DFT results

formula  case  theory  remark  33S isotropic hyperfine interaction at the main spin-bearing atom, charge state +1 [MHz]
an O vacancy with added S near the interface of amorphous HfO2 on amorphous InGaZnO4  5.7 Å into the amorphous HfO2 from interface 1  HSE06  one site in one model; the defect moves or rebonds away from this site; this method missed its lab check  49.3
S on O's site near the interface of amorphous HfO2 on monolayer WS2  0.7 Å into the amorphous HfO2 from interface 1, at a site bonded to 2 Hf  HSE06+D3(BJ)  one site in one model; this method missed its lab check  59.0